When the (0 1 0) facet of Y$_3$AlO$_6$ (yttrium aluminum oxide) (#36) (top layer 2 O, then O) is calculated with r²SCAN, the surface energy γ is 2.0 J m⁻². When a (001)-oriented Cu(NH3)2Br surface (#15) (H-terminated, with a half-occupied layer of Cu and NH beneath) is calculated with r2SCAN+rVV10, the surface energy γ is 0.3 J m⁻². We ran r²SCAN on the (0 1 0) facet of nickel monosilicide (NiSi) (#59) (top layer NiSi, then NiSi) and found that its surface energy γ is 1.8 J m⁻². When B3 beryllium telluride(1 1 0) (top layer BeTe, then BeTe) is calculated with r²SCAN, the surface energy γ is 0.5 J m⁻². When FPSrZn(1 0 1) (#129) (top layer P, then ZnF) is calculated with r²SCAN, the surface energy γ is 0.8 J m⁻². When the (3 1 $\bar{2}$) facet of SRO (SrRuO$_3$) (#12) (top layer SrRuO$_3$, then SrRuO$_3$) is calculated with r²SCAN, the surface energy γ is 1.0 J m⁻². We ran r²SCAN on the (1 1 1) facet of manganese gallium nitride (Mn$_3$GaN) (#221) (top layer half a plane of N, then Mn$_3$Ga) and found that its surface energy γ is 1.5 J m⁻². When the (0 1 0) facet of K-Sn-Bi compound K$_2$SnBi (#57) (top layer K, then Bi) is calculated with r2SCAN+rVV10, the surface energy γ is 0.4 J m⁻².